DFT results

With r²SCAN+rVV10, we obtain for polar o-Hf₀.₅Zr₀.₅O₂ with 6.25% of the cations replaced by Si (epitaxial constraint: polar phase (001), biaxial strain 0%, orientation of lowest energy for this phase, 1 SQS, Hf₁₅Zr₁₅Si₂O₆₄) a volume per cation of 33.44 Å3 and an in-plane film stress, averaged over the two in-plane directions (tensile > 0) of -0.8 GPa.

Calculations on Ar in an interstitial position (Arᵢ) in magnesia with r²SCAN with HSE06 band edges (remark: the carriers may be the host's own; a lower state may be missing; the guest may have taken a host atom's site) yield a maximum stable charge state of 2 e.

Calculations on O incorporated on the As sublattice (O_As) in zinc-blende boron arsenide (charge state -1, 2 unpaired electrons, off-center O, free-carrier scattering neglected) with r²SCAN + T-matrix and Boltzmann transport (remark: this method missed its lab check on dopants that give free carriers; leaves out scattering by the defect's spin or reorientation) yield a concentration of defects at which the phonon thermal conductivity at 300 K falls by 10% of 3.6e+17 per cm³ and a concentration of defects at which the phonon thermal conductivity at 300 K falls by 50% of 3.7e+18 per cm³.

Calculations on the gas-phase dissociation WCl2Br → WCl2 + Br with PBE0-D3(BJ)//ωB97X-D3(BJ) (remark: not checked against measurements; a ground state's spin is unsure) yield a dissociation energy at 0 K of 3.82 eV.

With r²SCAN with HSE06 band edges, we obtain for Co incorporated on the C sublattice (Co_C) in 4H-silicon carbide (substitutional site 2a, coordination number 4 with Si ligands, mean bond length at the site 1.89 Å) (remark: less sure for a partly filled d or f shell; a charge may not be stable; the host's gap may be too narrow; this method missed its lab check) a (+/0) level relative to the valence band maximum of 2.38 eV, a (+/0) level's depth below the conduction band minimum of 0.76 eV, a (0/-) level relative to the valence band maximum of 2.60 eV and a (0/-) level's depth below the conduction band minimum of 0.54 eV.

With binary-encounter-Bethe (BEB) theory on Hartree-Fock orbitals with an ωB97M-V threshold, we obtain for gaseous SiMe(NEt2) (name: (diethylamido)(methyl)silicon) (remark: not checked against measurements) an electron collisional ionisation rate coefficient in a Maxwellian plasma with kT_e = 2 eV of 8.6e-16 m³/s, an electron collisional ionisation rate coefficient in a Maxwellian plasma with kT_e = 3 eV of 5.2e-15 m³/s, an electron collisional ionisation rate coefficient in a Maxwellian plasma with kT_e = 5 eV of 2.9e-14 m³/s and an electron collisional ionisation rate coefficient in a Maxwellian plasma with kT_e = 10 eV of 1.4e-13 m³/s.

With r²SCAN+rVV10 on rev-vdW-DF2 geometries, we obtain for an ordered monolayer of the thiol C12H23F3S (R-SH → RS* + H*, R = 12,12,12-trifluorododecyl, H* on a surface anion) on alpha-phase Al₂O₃ with a clean exposed (0001) plane (grafting density 3.83 molecules/nm², 3 per simulation cell) (remark: not checked against measurements; includes a rearrangement of the surface; a surface atom has sunk, which raises the work function, and another form may be as low) a reaction energy per molecule relative to the uncoated surface and gas-phase molecules (negative = favorable) of -2.44 eV.

With scalar-relativistic MP2, we obtain for a single gas-phase pair of neutral C and Ga atoms (lowest electronic state found, relative to the separated-atom limit) (remark: not checked against measurements) a pair potential V(r) at r = 0.125 Å of 8950.1 eV, a pair potential V(r) at r = 0.15 Å of 6461.4 eV, a pair potential V(r) at r = 0.2 Å of 3660.5 eV, a pair potential V(r) at r = 0.25 Å of 2270.3 eV, a pair potential V(r) at r = 0.3 Å of 1517.6 eV and a pair potential V(r) at r = 0.35 Å of 1068.7 eV.

With r²SCAN+rVV10, we obtain for the anatase polymorph of TiO₂ with substitution of 1 Ti by Sc and 1 O by F in every 16 formula units (stress-free, lowest-energy arrangement identified) (remark: this method missed its lab check; these methods wrongly put other TiO2 phases below rutile) a ΔE vs. rutile of 10.5 meV per formula unit.

With harmonic transition-state theory on RPBE//rev-vdW-DF2, we obtain for the reaction CH2CC* → CHCC* + H* on Rh(211) a log10(k_f/s⁻¹) at 200 °C of 3.6, a log10(k_f/s⁻¹) at 300 °C of 5.4, a log10(k_f/s⁻¹) at 400 °C of 6.6 and a log10 of the reverse reaction rate per site in s⁻¹ at unit coverages and 300 °C of 7.0.

With r²SCAN-D4//ωB97X-D3(BJ), we obtain for the gas-phase dissociative ionization e⁻ + SnH2(tBu) → SnH2⁺ (as loosely held pieces) + tBu + 2 e⁻ (remark: not checked against measurements) a thermochemical threshold E_th(0 K) of 9.06 eV.

Calculations on the gas-phase dissociation H2 → H + H (parent molecule: hydrogen) with r²SCAN-D4//ωB97X-D3(BJ) (remark: not checked against measurements) yield a dissociation energy at 0 K of 4.38 eV.

Calculations on Pca2_1 ZrO₂:(Al,Gd) with 6.25% Al and 6.25% Gd on the cation sublattice and 3.12% charge-compensating V_O on the O sublattice (stress-free, one Zr₂₈Al₂Gd₂O₆₂ SQS, monodomain, 1 = long axis, 3 = polarization direction with fluorite as the nonpolar reference) with r²SCAN+rVV10 (remark: not checked against measurements; a more distorted form of the stress-free polar phase is lower) yield a piezoelectric coefficient e33 of -2.04 C m⁻², a piezoelectric coefficient e31 of -1.66 C m⁻², a piezoelectric coefficient e32 of -1.66 C m⁻², a piezoelectric coefficient e15 of -0.20 C m⁻² and a piezoelectric coefficient e24 of 0.81 C m⁻².

Calculations on the conversion of adsorbed MoF₆ and adsorbed SiI₃ into adsorbed MoF₅ and adsorbed SiFI₃ on Si-terminated tetragonal MoSi₂(112) with harmonic transition-state theory on optB88-vdW//rev-vdW-DF2 (remark: the same calculation in rev-vdW-DF2 missed its lab check on barriers; only an estimate, as no saddle converged; further bonds break past the saddle) yield a log10 k_fwd (s⁻¹ per site, unit coverages) at 200 °C of -1.1, a log10 k_fwd (s⁻¹ per site, unit coverages) at 300 °C of 1.3 and a log10 k_fwd (s⁻¹ per site, unit coverages) at 400 °C of 3.0.

Calculations on an isolated pair of neutral P and Ba atoms (lowest electronic state found, spin-unrestricted) with scalar-relativistic LDA (remark: unlike r2SCAN's) yield a number of unpaired electrons (n_α − n_β) at r = 0.25 Å of 5, a number of unpaired electrons (n_α − n_β) at r = 0.45 Å of 1 and a number of unpaired electrons (n_α − n_β) at r = 1 Å of 1.

Calculations on single Zn atom on suspended single-layer 1T-HfS₂ with one V_S in the top face with rev-vdW-DF2 on r²SCAN+rVV10 geometries (remark: the same calculation in r2SCAN+rVV10 missed its lab check) yield a depth of the deepest binding site below the free-atom energy (positive if bound) of 0.94 eV, an energy at the top of the pass-through barrier, relative to the atom far from the sheet of 1.14 eV, a relative energy of the deepest site (zero: adatom on pristine sheet) of -0.79 eV and a transition-state energy of through-layer migration, adatom on the pristine layer as reference of 1.29 eV.

With ωB97M-V//ωB97X-D3(BJ), we obtain for the gas-phase EI fragmentation RuO₂F₂ + e⁻ → [RuO₂F]⁺ + F + 2e⁻ (remark: not checked against measurements; the double hybrid and the other functionals disagree; a ground state's spin is unsure) a thermochemical threshold E_th(0 K) of 14.03 eV.

Calculations on Se_Ag at the (111) intrinsic stacking fault in elemental silver in Fm3̄m with PBEsol on rescaled r²SCAN geometries (VASP) (remark: not checked against measurements) yield a segregation energy at the site closest to the fault plane (negative = bound) of -0.088 eV.

With B2GP-PLYP-D3(BJ)//ωB97X-D3(BJ), we obtain for the gas-phase dissociative ionization e⁻ + AlCl2(NMe2) → AlCl(NMe2)⁺ + Cl + 2 e⁻ (remark: not checked against measurements) a thermochemical threshold E_th(0 K) of 12.11 eV.

With PBEsol, we obtain for non-polar orthorhombic (Pbcn) HfO2 with Al on 12.5% of the cation sites and compensating vacancies on 3.12% of the O sites, with the dopants filling adjacent cation planes in turn, normal to the polar phase's c axis (stress-free, Hf28Al4O62 cell) (remark: not checked against measurements) a calculated E_g (counting any defect levels) of 3.96 eV.

With B2GP-PLYP-D3(BJ)//ωB97X-D3(BJ), we obtain for the gas-phase dissociative ionization e⁻ + GeCl3(NHtBu) → GeCl3 + NHtBu⁺ (rearranged) + 2 e⁻ (remark: not checked against measurements) a thermochemical threshold E_th(0 K) of 8.37 eV.

With B2GP-PLYP-D3(BJ)//ωB97X-D3(BJ), we obtain for the gas-phase dissociative ionization e⁻ + C2HF5 → CHF2CF2⁺ + F + 2 e⁻ (parent molecule: pentafluoroethane) (remark: this method's mean absolute error is over its lab check's limit) a thermochemical threshold E_th(0 K) of 14.19 eV.

Calculations on the decomposition of adsorbed SiI₃N(C(CH₃)(NCH₃))(CH₃) to adsorbed SiI₂N(C(CH₃)(NCH₃))(CH₃) and an adsorbed iodine atom on Si-terminated MnP-type RhSi(011) (lattice parameters b < a < c) with harmonic transition-state theory on optB88-vdW//rev-vdW-DF2 (remark: the same calculation in rev-vdW-DF2 missed its lab check on barriers) yield a log10 of the reverse reaction rate per site in s⁻¹ at unit coverages and 300 °C of -4.4 and a log10 of the reaction probability per gas-surface collision at 300 °C of 0.0.

With PBEsol, we obtain for (Sc, Ta)-codoped t-Hf₀.₅Zr₀.₅O₂ (P42/nmc) with dopants on 12.5% and 12.5% of cation sites, respectively (cell and ions relaxed to zero stress, single Hf₁₂Zr₁₂Sc₄Ta₄O₆₄ SQS cell) (remark: the same calculation in r2SCAN+rVV10 missed its lab check; the tetragonal cell is distorted, and is tetragonal only on average) an orientationally averaged static dielectric constant, clamped cell of 51.4, a minimum principal static dielectric constant (clamped, constant strain) of 21.3, a second-largest principal static permittivity at constant strain of 53.3 and a greatest principal value of the static relative permittivity tensor at zero strain change of 79.6.

Calculations on C in an interstitial position next to substitutional Ga (Cᵢ–Ga_Si) in silicon (net magnetization 0 μB (q = +1), 1 μB (q = 0), metastable geometry for q = +1) with HISS (remark: one charge would lose its carrier to a band; this method missed its lab check) yield a (+/0) level relative to the valence band maximum of -0.07 eV and a (+/0) level's depth below the conduction band minimum of 1.50 eV.

With LAK on r²SCAN geometries, we obtain for an O atom (bonded to 1 In and 3 Zn; 3.02 Å from the defect) at an O vacancy holding one H (charge -1; as H on metal; the missing O was bonded to 3 In and 1 Zn; nearest metals In at 1.7 Å, Zn at 2.0 Å, Zn at 2.2 Å, Zn at 2.7 Å and Zn at 3.0 Å) in In-Zn-O in the amorphous phase (In:Zn at. ratio 1:3) (remark: such values missed their lab check; a learned potential made the glass; it may ionize in a larger cell; metals trap two of the electrons, and in HSE06 such forms are almost never as stable as charge +1) a ¹⁷O C_Q of -2.21 MHz.

Calculations on a Zn atom (bonded to 3 O; 3.61 Å from the defect) at interstitial H (charge -1; as H on metal; nearest metals Zn at 1.6 Å, Zn at 1.7 Å, Zn at 3.2 Å, Zn at 3.2 Å and Zn at 3.2 Å) in Ga-Zn-O in the amorphous phase (Ga:Zn at. ratio 1:5) with r2SCAN (remark: such values missed their lab check; a learned potential made the glass; usually not the lowest form at this charge) yield a ⁶⁷Zn quadrupolar coupling constant C_Q of 55.9 MHz and an EFG asymmetry parameter η of 0.28.

With harmonic transition-state theory on rev-vdW-DF2, we obtain for the reaction CHCHC* → CHC* + CH* on Al/Sc-terminated Al3Sc(111) (remark: this method missed its lab check on barriers; the saddle has no imaginary mode on a rigid slab) a log10(k_f/s⁻¹) at 200 °C of -0.3, a log10(k_f/s⁻¹) at 300 °C of 2.2, a log10(k_f/s⁻¹) at 400 °C of 4.0 and a log10 of the reverse reaction rate per site in s⁻¹ at unit coverages and 300 °C of 6.8.

With rev-vdW-DF2 on r²SCAN+rVV10 geometries, we obtain for an Ir adatom on suspended graphene with a double vacancy in which 4 of the edge carbons are substituted by O (remark: not checked against measurements; a trap on the path costs more to leave) a through-plane migration barrier across the sheet from the landing site of 0.85 eV.

As measured, C (diamond, Fd-3m) has a defect level below the conduction band of 0.59 eV (for P, donor, approximate) and a defect level below the conduction band of 600 meV, or 0.6 eV (for P, shallow donor). With DD-RSH-CAM, we obtain for substitutional P (P_C) in cubic diamond (carbon) (remark: this method missed its lab check) a (+/0) level relative to the valence band maximum of 4.78 eV and a (+/0) level's depth below the conduction band minimum of 0.77 eV.

With r²SCAN + SOC, we obtain for Sc₅Pt₉Si₇ in P6̄ (r2SCAN-optimized geometry) a Fermi velocity averaged over the Fermi surface of 2.64 ×10⁵ m/s.

With r²SCAN-D4//ωB97X-D3(BJ), we obtain for the gas-phase dissociative electron attachment e⁻ + AlMe2(SiH3) → AlMe2⁻ + SiH3 (remark: not checked against measurements) a thermochemical threshold E_th(0 K) of 2.08 eV.